First-principles data

LiVRuSi (space group F-43m), on the lattice of LiTaRuSi by DFT (r2SCAN) → Poisson's ratio (Hill average) 0.249, longitudinal speed of sound in a polycrystal 6.280 km/s, transverse speed of sound in a polycrystal 3.631 km/s, elastic Debye temperature 502.4 K
monoclinic Hg4Zn2La3 (space group C2/m) by SevenNet-0 (machine-learned potential) (remark: without LO-TO splitting) → top optical phonon 127 cm-1
monoclinic PbS3 (space group P2_1/m), at 1.5 GPa by rev-vdW-DF2 → volume 23.6 Å³/atom
HgCu4S5 (space group I-4) by SevenNet-0 (machine-learned potential) → volume 19.2 Å³/atom
orthorhombic Pd4NiIr (space group Amm2), -1.5% biaxial strain in the (001) plane by MACE-MPA-0 (machine-learned potential) → energy relative to the unstrained cell 5.775 meV/atom, mean in-plane stress, positive in tension -4.313 GPa
rhombohedral CdMgSeTe (space group R3m), -1% biaxial strain in the (10-10) plane by hybrid DFT (HSE06) → computed band gap 1.81 eV
monoclinic C6H4BCl3N2Se (space group C2/m), at 3 GPa by r²SCAN+rVV10 → mean electron mass 2.39 m_e
tetragonal AlPt2Cr (space group P4/mmm) by DFT (r2SCAN) → transverse speed of sound in a polycrystal 2.635 km/s, elastic Debye temperature 358.3 K